At the r²SCAN level, intermetallic NbTa2NiAl8 (Fmmm) shows a density of states within about 0.4 eV of the Fermi level of 0.451 states/eV per atom.